DFT results

- elementary step CH₃NHC* → CH₂NHC* + H* at the Co/Si-terminated (110) surface of CoSi₂: rev-vdW-DF2 (remark: not checked against measurements) reaction energy (each species adsorbed separately) 0.26 eV
- amorphous HfSiO₄ network, reaction Si-O + NH3 → Si-NH2 + H-O of one molecule with one Si-O bond, at one 1.6 Å bond picked for a low transition state, with the attacked Si bonded to 4 O, and the leaving O to 2 Si at an angle of 130° to the bond: r2SCAN on r2SCAN+rVV10 geometries (remark: the same calculation in r2SCAN+rVV10 missed its lab check on reaction energies; a learned potential made the glass; the search is unsure in glasses with a metal; the attacked bond doesn't fully break) reaction energy (from the free gas and the empty glass, negative if favourable) -0.17 eV